Computed values

Calculations on gaseous GeCl2(NHMe2) (name: dichloro(dimethylamine)germanium) with ωB97M-V without VV10//ωB97X-D3(BJ) yield an electric dipole moment of 6.06 D.

Calculations on gaseous [MoF5]2 with PBE0-D3(BJ) (remark: a ground state's spin is unsure) yield a molecular dipole moment of 0.00 D, a HOMO level of -8.56 eV, a theoretical HOMO/LUMO gap, ΔE_H-L of 3.27 eV, a ZPE correction to the electronic energy of 64.9 kJ/mol, an entropy at 298 K and standard pressure of 517 J/(mol K) and a strongest IR band position (harmonic) of 777 cm-1.

Calculations on gaseous NbCl4(NHtBu) with PBE0-D3(BJ) yield a molecular dipole moment of 4.97 D, a HOMO level of -8.17 eV, a theoretical HOMO/LUMO gap, ΔE_H-L of 4.60 eV, a ZPE correction to the electronic energy of 376.0 kJ/mol, an entropy at 298 K and standard pressure of 516 J/(mol K) and a strongest IR band position (harmonic) of 1223 cm-1.

With scalar-relativistic r2SCAN, we obtain for the Y–Pb pair (neutral atoms, isolated) (lowest electronic state found, positive if the Pb end is positive) an electric dipole moment at an internuclear distance of 0.35 Å of -3.59 D, an electric dipole moment at an internuclear distance of 0.4 Å of -3.40 D, an electric dipole moment at an internuclear distance of 0.45 Å of -1.11 D, an electric dipole moment at an internuclear distance of 0.5 Å of -1.97 D, an electric dipole moment at an internuclear distance of 0.6 Å of -5.02 D and an electric dipole moment at an internuclear distance of 0.7 Å of -5.66 D.

With ωB97X-D3(BJ), we obtain for gaseous Ti(CH3CH(CH3)O)Br3 an electric dipole moment of 4.29 D.

With ωB97X-D3(BJ), we obtain for gaseous CH3CHSH an electric dipole moment of 1.25 D.

With ωB97X-D3(BJ), we obtain for gaseous Zr(N(SiH3)2)(N(CH3)2)3 an electric dipole moment of 2.61 D.

With ωB97X-D3(BJ), we obtain for gaseous triplet RuH(OSiH2OSiH2OH)(tmm)(CO)2 (tmm: trimethylenemethane) (remark: a species has a lower, rearranged form; a species is a high-lying triplet, not what would really form) an electric dipole moment of 3.89 D.

With ωB97M-V without VV10//ωB97X-D3(BJ), we obtain for gaseous Rh(hfac) (name: (hexafluoroacetylacetonato)rhodium) (remark: a ground state's spin is unsure) an electric dipole moment of 3.69 D.

Calculations on gaseous nacnac (name: the neutral radical of the N,N'-dimethyl-2,4-pentanediiminato ligand) with ωB97M-V without VV10//ωB97X-D3(BJ) yield an electric dipole moment of 1.55 D.

Calculations on gaseous Zr(OMe)4(py) (py: pyridine) with PBE0-D3(BJ) yield a molecular dipole moment of 4.60 D, a HOMO level of -7.00 eV, a theoretical HOMO/LUMO gap, ΔE_H-L of 5.52 eV, a ZPE correction to the electronic energy of 671.9 kJ/mol, an entropy at 298 K and standard pressure of 643 J/(mol K) and a strongest IR band position (harmonic) of 1211 cm-1.

Calculations on gaseous TaCl5(SMe2) (name: pentachloro(dimethyl sulfide)tantalum) with ωB97M-V without VV10//ωB97X-D3(BJ) yield an electric dipole moment of 4.78 D.

Calculations on the Hf–Pb pair (neutral atoms, isolated) (lowest electronic state found, positive if the Pb end is positive) with scalar-relativistic r2SCAN yield an electric dipole moment at an internuclear distance of 1 Å of -5.83 D, an electric dipole moment at an internuclear distance of 1.1 Å of -6.17 D, an electric dipole moment at an internuclear distance of 1.2 Å of -1.70 D, an electric dipole moment at an internuclear distance of 1.3 Å of -3.81 D, an electric dipole moment at an internuclear distance of 1.4 Å of -3.79 D and an electric dipole moment at an internuclear distance of 1.5 Å of -3.56 D.

Calculations on gaseous V(nPr)4 with PBE0-D3(BJ) yield a molecular dipole moment of 0.00 D, a HOMO level of -6.05 eV, a theoretical HOMO/LUMO gap, ΔE_H-L of 4.31 eV, a ZPE correction to the electronic energy of 964.4 kJ/mol, an entropy at 298 K and standard pressure of 634 J/(mol K) and a strongest IR band position (harmonic) of 3113 cm-1.

With scalar-relativistic r2SCAN, we obtain for the V–Y pair (neutral atoms, isolated) (lowest electronic state found, positive if the Y end is positive) an electric dipole moment at an internuclear distance of 1.2 Å of 0.04 D, an electric dipole moment at an internuclear distance of 1.3 Å of 0.02 D, an electric dipole moment at an internuclear distance of 1.4 Å of 0.14 D, an electric dipole moment at an internuclear distance of 1.5 Å of 0.41 D, an electric dipole moment at an internuclear distance of 1.6 Å of 0.80 D and an electric dipole moment at an internuclear distance of 1.8 Å of 2.20 D.

With rev-vdW-DF2, we obtain for gaseous Zn2(C9H18NO)2(Et)2 (C9H18NO has SMILES CC1(C)CCCC(C)(C)N1[O-]) (from the crystal with space group C2/c, 2 formula units per primitive cell) an electric dipole moment of 0.00 D, an average Zn–O bond length of 1.976 Å and an average Zn–C bond length of 1.950 Å.

With ωB97M-V without VV10//ωB97X-D3(BJ), we obtain for gaseous ZnMe(OPh) (name: methyl(phenoxo)zinc) an electric dipole moment of 2.35 D.

With scalar-relativistic r2SCAN, we obtain for the Br–Hg pair (neutral atoms, isolated) (lowest electronic state found, positive if the Hg end is positive) an electric dipole moment at an internuclear distance of 0.35 Å of -3.74 D, an electric dipole moment at an internuclear distance of 0.4 Å of -3.08 D, an electric dipole moment at an internuclear distance of 0.45 Å of -0.50 D, an electric dipole moment at an internuclear distance of 0.5 Å of 3.13 D, an electric dipole moment at an internuclear distance of 0.6 Å of 0.99 D and an electric dipole moment at an internuclear distance of 0.7 Å of -0.89 D.

With ωB97X-D3(BJ), we obtain for gaseous SiClF3 an electric dipole moment of 0.63 D.

Calculations on an isolated pair of neutral Nb and Sn atoms (lowest electronic state found, positive if the Sn end is positive) with scalar-relativistic r2SCAN yield an electric dipole moment at an internuclear distance of 1.4 Å of -2.42 D, an electric dipole moment at an internuclear distance of 1.5 Å of -2.43 D, an electric dipole moment at an internuclear distance of 1.6 Å of -2.30 D, an electric dipole moment at an internuclear distance of 1.8 Å of -1.34 D, an electric dipole moment at an internuclear distance of 2 Å of -1.96 D and an electric dipole moment at an internuclear distance of 2.2 Å of -2.40 D.

Calculations on the Cl–Sc pair (neutral atoms, isolated) (lowest electronic state found, positive if the Sc end is positive) with scalar-relativistic r2SCAN yield an electric dipole moment at an internuclear distance of 0.15 Å of -0.43 D, an electric dipole moment at an internuclear distance of 0.2 Å of -0.16 D, an electric dipole moment at an internuclear distance of 0.25 Å of -1.63 D, an electric dipole moment at an internuclear distance of 0.3 Å of 0.33 D, an electric dipole moment at an internuclear distance of 0.35 Å of 6.54 D and an electric dipole moment at an internuclear distance of 0.4 Å of 6.48 D.

Calculations on the S–Xe pair (neutral atoms, isolated) (lowest electronic state found, positive if the Xe end is positive) with scalar-relativistic r2SCAN yield an electric dipole moment at an internuclear distance of 2 Å of 3.35 D, an electric dipole moment at an internuclear distance of 2.2 Å of 3.71 D, an electric dipole moment at an internuclear distance of 2.4 Å of 3.82 D, an electric dipole moment at an internuclear distance of 2.6 Å of 1.82 D, an electric dipole moment at an internuclear distance of 2.8 Å of 1.54 D and an electric dipole moment at an internuclear distance of 3 Å of 1.21 D.

Calculations on gaseous In(hfac) (hfac: hexafluoroacetylacetonato) with PBE0-D3(BJ) yield a molecular dipole moment of 2.22 D, a HOMO level of -7.64 eV, a theoretical HOMO/LUMO gap, ΔE_H-L of 5.02 eV, a ZPE correction to the electronic energy of 174.1 kJ/mol, an entropy at 298 K and standard pressure of 491 J/(mol K) and a strongest IR band position (harmonic) of 1707 cm-1.

Calculations on an isolated pair of neutral Li and Cs atoms (lowest electronic state found, positive if the Cs end is positive) with scalar-relativistic r2SCAN yield an electric dipole moment at an internuclear distance of 2.4 Å of 4.10 D, an electric dipole moment at an internuclear distance of 2.6 Å of 4.26 D, an electric dipole moment at an internuclear distance of 2.8 Å of 4.34 D and an electric dipole moment at an internuclear distance of 3 Å of 4.51 D.

With scalar-relativistic r2SCAN, we obtain for the Li–Lu pair (neutral atoms, isolated) (lowest electronic state found, positive if the Lu end is positive) an electric dipole moment at an internuclear distance of 1.5 Å of 0.30 D, an electric dipole moment at an internuclear distance of 1.6 Å of 0.00 D, an electric dipole moment at an internuclear distance of 1.8 Å of -0.33 D, an electric dipole moment at an internuclear distance of 2 Å of -0.38 D, an electric dipole moment at an internuclear distance of 2.2 Å of -0.37 D and an electric dipole moment at an internuclear distance of 2.4 Å of -0.44 D.

With PBE0-D3(BJ), we obtain for gaseous Nb(nPr)Cl4 a molecular dipole moment of 2.00 D, a HOMO level of -8.23 eV, a theoretical HOMO/LUMO gap, ΔE_H-L of 4.56 eV, a ZPE correction to the electronic energy of 259.8 kJ/mol, an entropy at 298 K and standard pressure of 468 J/(mol K) and a strongest IR band position (harmonic) of 395 cm-1.

With ωB97M-V without VV10//ωB97X-D3(BJ), we obtain for gaseous InCl(OEt) (name: chloro(ethoxo)indium) an electric dipole moment of 3.72 D.

With scalar-relativistic r2SCAN, we obtain for the Ca–Pb pair (neutral atoms, isolated) (lowest electronic state found, positive if the Pb end is positive) an electric dipole moment at an internuclear distance of 0.3 Å of 2.99 D, an electric dipole moment at an internuclear distance of 0.35 Å of 3.22 D, an electric dipole moment at an internuclear distance of 0.4 Å of 0.02 D, an electric dipole moment at an internuclear distance of 0.45 Å of -1.93 D, an electric dipole moment at an internuclear distance of 0.5 Å of -2.40 D and an electric dipole moment at an internuclear distance of 0.6 Å of -4.42 D.

Calculations on an isolated pair of neutral Sc and Rh atoms (lowest electronic state found, positive if the Rh end is positive) with scalar-relativistic r2SCAN yield an electric dipole moment at an internuclear distance of 1.2 Å of -4.05 D, an electric dipole moment at an internuclear distance of 1.3 Å of -3.72 D, an electric dipole moment at an internuclear distance of 1.4 Å of -3.28 D, an electric dipole moment at an internuclear distance of 1.5 Å of -2.78 D, an electric dipole moment at an internuclear distance of 1.6 Å of -2.58 D and an electric dipole moment at an internuclear distance of 1.8 Å of -2.30 D.

Calculations on gaseous Zr(NEtMe)4 (name: tetrakis(ethylmethylamido)zirconium (TEMAZ)) with ωB97M-V without VV10//ωB97X-D3(BJ) yield an electric dipole moment of 0.13 D.

With PBE0-D3(BJ), we obtain for gaseous SiCl4(AsH3) a molecular dipole moment of 0.16 D, a HOMO level of -7.87 eV, a theoretical HOMO/LUMO gap, ΔE_H-L of 6.98 eV, a ZPE correction to the electronic energy of 78.4 kJ/mol, an entropy at 298 K and standard pressure of 468 J/(mol K) and a strongest IR band position (harmonic) of 618 cm-1.

With scalar-relativistic r2SCAN, we obtain for the Cd–In pair (neutral atoms, isolated) (lowest electronic state found, positive if the In end is positive) an electric dipole moment at an internuclear distance of 0.35 Å of -0.50 D, an electric dipole moment at an internuclear distance of 0.4 Å of -0.50 D, an electric dipole moment at an internuclear distance of 0.45 Å of -0.59 D, an electric dipole moment at an internuclear distance of 0.5 Å of -0.75 D, an electric dipole moment at an internuclear distance of 0.6 Å of 0.29 D and an electric dipole moment at an internuclear distance of 0.7 Å of 0.27 D.